crystal	space group	functional	result
TiMnPt14	P4/mmm	r²SCAN	average atomic basin volume of titanium from Bader analysis 8.6 Å³; average atomic basin volume of manganese from Bader analysis 9.4 Å³; average atomic basin volume of platinum from Bader analysis 16.0 Å³
C4H14F6N2O6P2U2	P21/c	r²SCAN+rVV10	average atomic basin volume of nitrogen from Bader analysis 10.6 Å³; average atomic basin volume of hydrogen from Bader analysis 5.0 Å³; average atomic basin volume of uranium from Bader analysis 15.9 Å³; average atomic basin volume of carbon from Bader analysis 7.9 Å³; average atomic basin volume of phosphorus from Bader analysis 3.6 Å³; average atomic basin volume of oxygen from Bader analysis 15.9 Å³
triclinic ZnGe13Si17P	No. 1	r²SCAN	average atomic basin volume of zinc from Bader analysis 16.9 Å³; average atomic basin volume of germanium from Bader analysis 22.7 Å³; average atomic basin volume of silicon from Bader analysis 19.9 Å³; average atomic basin volume of phosphorus from Bader analysis 25.0 Å³
La3Au4In7	C2/m	r²SCAN	average atomic basin volume of lanthanum from Bader analysis 23.5 Å³; average atomic basin volume of gold from Bader analysis 27.6 Å³; average atomic basin volume of indium from Bader analysis 22.8 Å³
orthorhombic BaPd2Ag10	No. 69	r²SCAN	average atomic basin volume of barium from Bader analysis 24.9 Å³; average atomic basin volume of palladium from Bader analysis 18.2 Å³; average atomic basin volume of silver from Bader analysis 18.9 Å³
hexagonal HfCo4B	No. 191	r²SCAN	average atomic basin volume of hafnium from Bader analysis 13.3 Å³; average atomic basin volume of cobalt from Bader analysis 11.8 Å³; average atomic basin volume of boron from Bader analysis 7.7 Å³
Bi4MgO8	P1	r²SCAN	average atomic basin volume of bismuth from Bader analysis 17.8 Å³; average atomic basin volume of magnesium from Bader analysis 5.4 Å³; average atomic basin volume of oxygen from Bader analysis 15.7 Å³
tetragonal Cu5ZnIn2	No. 123	r²SCAN	average atomic basin volume of copper from Bader analysis 13.3 Å³; average atomic basin volume of zinc from Bader analysis 13.3 Å³; average atomic basin volume of indium from Bader analysis 16.6 Å³
orthorhombic MgPdAuZn	No. 47	r²SCAN	average atomic basin volume of magnesium from Bader analysis 5.3 Å³; average atomic basin volume of palladium from Bader analysis 20.5 Å³; average atomic basin volume of gold from Bader analysis 23.4 Å³; average atomic basin volume of zinc from Bader analysis 12.9 Å³
monoclinic C4H8Cl2O2Sn	No. 14	r²SCAN+rVV10	average atomic basin volume of tin from Bader analysis 14.8 Å³; average atomic basin volume of hydrogen from Bader analysis 6.6 Å³; average atomic basin volume of carbon from Bader analysis 9.9 Å³; average atomic basin volume of oxygen from Bader analysis 16.3 Å³; average atomic basin volume of chlorine from Bader analysis 30.0 Å³
cubic Na3SbSe3	No. 198	r²SCAN+rVV10	average atomic basin volume of sodium from Bader analysis 9.9 Å³; average atomic basin volume of antimony from Bader analysis 27.4 Å³; average atomic basin volume of selenium from Bader analysis 40.2 Å³
orthorhombic TaMo2Si6	No. 21	r²SCAN	average atomic basin volume of tantalum from Bader analysis 13.4 Å³; average atomic basin volume of molybdenum from Bader analysis 14.4 Å³; average atomic basin volume of silicon from Bader analysis 13.5 Å³
SmRe2	P63/mmc	r²SCAN	average atomic basin volume of samarium from Bader analysis 16.6 Å³; average atomic basin volume of rhenium from Bader analysis 20.3 Å³
Rb3CaMg2Br9	P-3m1	r²SCAN+rVV10	average atomic basin volume of rubidium from Bader analysis 30.5 Å³; average atomic basin volume of calcium from Bader analysis 12.9 Å³; average atomic basin volume of magnesium from Bader analysis 5.8 Å³; average atomic basin volume of bromine from Bader analysis 39.6 Å³
orthorhombic TaRhSi	No. 62	r²SCAN	average atomic basin volume of tantalum from Bader analysis 13.8 Å³; average atomic basin volume of rhodium from Bader analysis 16.9 Å³; average atomic basin volume of silicon from Bader analysis 12.7 Å³
orthorhombic Ti4PtC2	No. 63	r²SCAN	average atomic basin volume of titanium from Bader analysis 9.6 Å³; average atomic basin volume of platinum from Bader analysis 25.5 Å³; average atomic basin volume of carbon from Bader analysis 13.8 Å³